First-principles data

| formula | space group | system | functional | result |
|---|---|---|---|---|
| CsAuMgTe2 | No. 67 | (010) in-plane biaxial strain of +3%, no out-of-plane cell relaxation | HSE | nearest-neighbor distance averaged over all atoms 2.949 Å; shortest Te–X distance (X in the first shell) 2.602 Å; maximum first-shell Te–neighbour separation r_max 2.847 Å |
| CuAl3As2Te2 | No. 115 | constrained to the CuGa3As2Te2 lattice | HSE | nearest-neighbor distance averaged over all atoms 2.516 Å; mean Al-site bond distance (CN = 4) 2.529 Å |
| SnSi3 | No. 63 | constrained to the GeSi3 lattice | r²SCAN | nearest-neighbor distance averaged over all atoms 2.312 Å; mean Sn-site bond distance (CN = 4) 2.477 Å |
| HfCdZn | P4/nmm | on the lattice of HfAgZn | r²SCAN | nearest-neighbor distance averaged over all atoms 2.770 Å; mean Cd-site bond distance (CN = 14) 3.027 Å |
| Ti3NbCu2 | No. 123 | constrained to the Ti3NbPd2 lattice | GGA-PBEsol | nearest-neighbor distance averaged over all atoms 2.723 Å; mean Cu-site bond distance (CN = 14) 2.901 Å |
| TeN2 | No. 227 | constrained to the WN2 lattice | r²SCAN | nearest-neighbor distance averaged over all atoms 1.841 Å; mean Te-site bond distance (CN = 4) 1.841 Å |
| InSbS | No. 11 | constrained to the InAsS lattice | r²SCAN | nearest-neighbor distance averaged over all atoms 2.592 Å; mean Sb-site bond distance (CN = 3) 2.775 Å |
| PtPbPO6 | No. 149 | constrained to the PtPbAsO6 lattice | r²SCAN | nearest-neighbor distance averaged over all atoms 1.849 Å; mean P-site bond distance (CN = 6) 1.735 Å |
| BaInGa3 | No. 119 | (001) in-plane biaxial strain of +3%, no out-of-plane cell relaxation | r²SCAN | nearest-neighbor distance averaged over all atoms 2.897 Å; shortest In–X distance (X in the first shell) 2.819 Å; maximum first-shell In–neighbour separation r_max 2.819 Å |
| CsBiN | No. 12 | (010) in-plane biaxial strain of +2%, no out-of-plane cell relaxation | r²SCAN | nearest-neighbor distance averaged over all atoms 2.568 Å; shortest Cs–X distance (X in the first shell) 3.381 Å; maximum first-shell Cs–neighbour separation r_max 3.381 Å |
| Ti2Zn2Sn | No. 65 | constrained to the Sc2Zn2Sn lattice | r²SCAN | nearest-neighbor distance averaged over all atoms 2.702 Å; mean Ti-site bond distance (CN = 13) 3.076 Å |
| MgAl2GeN4 | I-42m | +3% biaxial strain in the (100) plane, other dimensions held | r²SCAN | nearest-neighbor distance averaged over all atoms 1.935 Å; shortest N–X distance (X in the first shell) 1.902 Å; maximum first-shell N–neighbour separation r_max 2.101 Å |
| NbTiGe | I4/mmm | on the lattice of NbNiGe | r²SCAN | nearest-neighbor distance averaged over all atoms 2.491 Å; mean Ti-site bond distance (CN = 12) 2.662 Å |
| SrCaPt2Ga2 | P-3m1 | on the lattice of SrYPt2Ga2 | r²SCAN | nearest-neighbor distance averaged over all atoms 2.766 Å; mean Ca-site bond distance (CN = 12) 3.086 Å |
| Ga5P3As2 | No. 119 | constrained to the In5P3As2 lattice | r²SCAN | nearest-neighbor distance averaged over all atoms 2.581 Å; mean Ga-site bond distance (CN = 4) 2.592 Å |
| B2 CoGa | - | uniaxially strained by +2% along [001], zero transverse strain | r²SCAN | nearest-neighbor distance averaged over all atoms 2.480 Å; shortest Ga–X distance (X in the first shell) 2.480 Å; maximum first-shell Ga–neighbour separation r_max 2.480 Å |